Calculations on Ga on Ti's site next to a vacancy of O in rutile TiO2 [P42/mnm] (charge 0, spin 1/2, about C1 symmetry, nucleus: Ti with 6 O at 1.86 to 2.03 Å, 2.83 Å from the atom with the most spin) with HSE (remark: hardly checked against measurements for such a metal; the defect's images may have set the spin's place; the orbital term is left out, and may be large) yield an axial component of the ⁴⁷Ti hyperfine tensor, (A∥ − a_iso)/2 of -1.16 MHz.